Computed values

Formula, System, Method, Shortest Sn–Ir interatomic distance [Å], Shortest tin-tin distance [Å], net Bader charge of the Sn solute atom [e], Dilation normal to the GB plane relative to the clean GB [Å]
fcc Ir Σ3(112)[1-10] symmetric tilt GB with Sn solute, "substituting for Ir, 5.52 solute atoms per nm²", DFT (r2SCAN), 2.68, 2.72, 0.93, 0.24